Calculated properties

## ordered SnS0.5Te0.5 in P4/mmm, No. 123, pressure: 2 GPa
r²SCAN results
average volume per atom: 27.6 A^3/atom

## CdHgSTe in P3m1, No. 156, +1% strain along the [0001] axis, no transverse cell relaxation
PBE+D3(BJ) results
lowest optical-branch frequency at the BZ center (negative for an imaginary mode): 19.75 cm^-1

## NbOS in Cmmm, No. 65, pressure: 6 GPa
r²SCAN results
electronic density of states near the Fermi level (within about 0.2 eV): 0.459 states/eV per atom

## C2GeSi2Sn in Imm2, No. 44
r²SCAN results
remark: doubtful: it includes the strain energy of another functional's geometry
formation energy: 0.21 eV atom⁻¹

## Ni3Zn3Sn2 in Pmm2
vdW-DF-cx results
electronic density of states near the Fermi level (within about 0.2 eV): 0.433 states/eV per atom

## N2SiZn in R3m, No. 160
PET-MAD-S 1.6 (machine-learned potential) results
average volume per atom: 10.4 A^3/atom

## ordered PbS0.5Se0.5 in R-3m, No. 166
rev-vdW-DF2 results
average volume per atom: 27.9 A^3/atom

## Ca3VSe4 in Pm-3m
LDA+U results
hole eff. mass (directional harmonic avg.): 0.360 m0
largest on-site spin moment: 3.031 Bohr magnetons

## tetragonal scheelite INaO4, +3% biaxial (001) strain at constant perpendicular cell length
GLLB-SC results
computed energy band gap: 4.67 eV

## Ba3O9SnTi2 in Cmmm, No. 65
MACE-MPA-0 (machine-learned potential) results
remark: without LO-TO splitting
highest optical phonon frequency at Γ: 694 cm^-1

## SnSi5C6 in P3m1, +2.4% uniaxial strain along [0001]
LDA results
me*: 0.44 m0

## CsO6Ti2Y in P4/mmm, No. 123, pressure: 2.5 GPa
PBE results
lattice parameter along the a axis: 3.971 angstrom
unit-cell edge length c: 7.777 angstrom
ρ_calc: 5.599 g cm⁻³
mean nearest-neighbour (NN) spacing: 2.109 angstrom
shortest center-to-vertex distance in the O coordination polyhedron: 1.902 angstrom
longest O bond length in the first coordination shell: 2.004 angstrom

## corundum V2O3 in R-3c, +1.5% shear strain between [0001] and [1-100]
LDA results
magnetization M: 0.42 μ_B/atom

## alpha-cristobalite SiO2 in P41212
PBE+D3(BJ) results
remark: doubtful: it includes the strain energy of another functional's geometry
total energy with respect to the C2/c structure: 6.71 meV/atom

## HfO9Si3Sr in P-6c2, No. 188, in the BaHfSi3O9 lattice
PBEsol results
computed direct gap Eg,dir: 4.707 eV

## BiSb5Te9, sheet, +2% uniaxial strain in its plane, at right angles to a shortest lattice vector, other dimensions held
HSE06@PBE results
ionization potential (IP): 5.32 eV

## B4FeMnMo4 in P4/m, No. 83, +3% biaxial (001) strain at constant perpendicular cell length
SevenNet-0 (machine-learned potential) results
elastic strain energy: 36.00 meV/atom
avg. in-plane stress (+ = tension): 17.39 GPa

## NbO4V in I-4m2, No. 119, spins antiparallel between neighbouring (110) planes
HSEsol results
largest on-site spin moment: 1.478 Bohr magnetons

## BN2Sb in P-6m2, No. 187
r²SCAN+rVV10 results
remark: doubtful: it includes the strain energy of another functional's geometry
formation energy: 1.75 eV atom⁻¹

## DyNiSb in F-43m
PBEsol results
magnetization M: 1.65 μ_B/atom

## C2CrNb3 in Cm, No. 8
PET-OMat-S (machine-learned potential) results
bulk elastic modulus: 208 GPa

## Ag2Li2NbO12Ta3 in R3, No. 146, (0001) in-plane biaxial strain of +0.8%
PET-OMat-S (machine-learned potential) results
average volume per atom: 12.0 A^3/atom

## BaSrTi2O6 in R3m
MACE-MPA-0 (machine-learned potential) results
average volume per atom: 12.9 A^3/atom

## AlCl3 in C2/m, No. 12
GW (G₀W₀@PBEsol) results
computed direct gap Eg,dir: 7.915 eV

## AsBrCd2 in P3m1, No. 156, (0001) in-plane biaxial strain of +1%
PBEsol results
average volume per atom: 30.8 A^3/atom

## HfO2 in P42/nmc
GLLB-SC results
remark: doubtful
hole eff. mass (directional harmonic avg.): 1.298 m0

## ordered BiTe0.25Se0.75 in R-3m, No. 166, (0001) in-plane biaxial strain of +1%
PET-MAD-S 1.6 (machine-learned potential) results
average volume per atom: 29.4 A^3/atom

## MoS9W2 in Cmmm, No. 65
PET-MAD-S 1.6 (machine-learned potential) results
bulk elastic modulus: 79 GPa

## GaSSeTl in R3m, No. 160
PBE+D3(BJ) results
average volume per atom: 25.4 A^3/atom

## CoFe3Pt in P4mm, No. 99
MACE-MPA-0 (machine-learned potential) results
formation energy: -0.09 eV atom⁻¹

## O5SbV in Amm2, No. 38
LDA results
remark: doubtful
computed direct gap Eg,dir: 1.001 eV

## ordered WS0.5Se1.5 in P3m1, No. 156, -1% [1-100] uniaxial strain
PBE+D3(BJ) results
computed direct gap Eg,dir: 1.373 eV